Computed values

Task: estimate the HSE06 hybrid DFT result for NaSrBO3 (Pnma) (remark: without LO-TO splitting).
Answer: maximum zone-center phonon frequency (no LO-TO splitting) 1348 1/cm